First-principles data

With hybrid DFT (HSE06), we obtain for rhombohedral Cu4CaS3 in #166 a calculated bandgap energy of 1.3 eV. Calculations on full-Heusler SnHfNi2 in #225 with DFT (r2SCAN) yield a calculated bandgap energy of 0.0 eV. Experimentally, SnHfNi2 (Fm-3m) has a band gap of 0 eV (Heusler, a metal, no gap).